Simulation summary

An As atom (bonded to 3 H, and to Hf of the surface) of intact adsorbed AsH3 on surface-fluorinated monoclinic HfO2(001) bearing 7.6 bridging fluorine atoms per square nanometer (surface coverage 0.95 nm⁻²) was studied in PBEsol ΔSCF on r2SCAN+rVV10 geometries (remark: its lab check passed, but had no case like this; one of several forms of this termination; the surface is metastable, as it has a lower form; its calibration, in a metal, may not carry over), where its core-level As 3d5/2 binding energy (from the vacuum level of the adsorbate-free surface, calibrated to one measured line) equals 48.80 eV.